Simulation summary

## Li2InPb (Fm-3m)
MACE-MPA-0 (machine-learned potential) results
remark: without LO-TO splitting
highest phonon wavenumber at q = 0 (without LO–TO splitting): 252 cm⁻¹

## K2BiNbO6 (potassium bismuth niobium oxide) (#123)
SevenNet-0 (machine-learned potential) results
remark: without LO-TO splitting
highest phonon wavenumber at q = 0 (without LO–TO splitting): 616 cm⁻¹

## B2 NiAl (Pm-3m)
r²SCAN results
remark: without LO-TO splitting
highest phonon wavenumber at q = 0 (without LO–TO splitting): 310 cm⁻¹

## B4P2AsSb (Pmm2), +2% uniaxial strain along [001], other dimensions held
r²SCAN results
remark: without LO-TO splitting
highest phonon wavenumber at q = 0 (without LO–TO splitting): 723 cm⁻¹